DFT results

DFT (PBEsol) predicts that PdNi3Ge4 in Pm (at 5 GPa) has a longest distance from Ni to its first shell of neighbours of 2.822 Å and a change in volume of -3.033 %.

DFT (PBE) gives MnCoPtNi in Pmmm ((001) biaxial strain, ε = +4.5%) a longest distance from Ni to its first shell of neighbours of 2.725 Å and a strain normal to the (001) plane of -4.348 %.

DFT (PBEsol) gives MnCoNi2 in Pmmm (remark: not the ground state) a longest distance from Ni to its first shell of neighbours of 2.526 Å.

DFT (PBE) predicts that CoNiGe2 in Pmn21 ((001) biaxial strain, ε = -2%) has a longest distance from Ni to its first shell of neighbours of 2.945 Å and a strain normal to the (001) plane of 2.286 %.

DFT (PBE) gives Ni3GeSi2 in Pmm2 ((001) biaxial strain, ε = -1%) a longest distance from Ni to its first shell of neighbours of 2.711 Å and a strain normal to the (001) plane of 0.587 %.

DFT (PBE) predicts that CrFeNi2 in Pmmm (+1.6% biaxial strain in the (001) plane) has a longest distance from Ni to its first shell of neighbours of 2.564 Å and a strain normal to the (001) plane of -0.730 %.

DFT (PBE) gives PdNiGeSi in Pmc21 ((001) biaxial strain, ε = +2%) a longest distance from Ni to its first shell of neighbours of 2.463 Å and a strain normal to the (001) plane of -2.299 %.

DFT (PBEsol) predicts that ordered Ni2Ge0.25Si0.75 in Imm2 (at 6 GPa) has a longest distance from Ni to its first shell of neighbours of 2.598 Å and a change in volume of -2.557 %.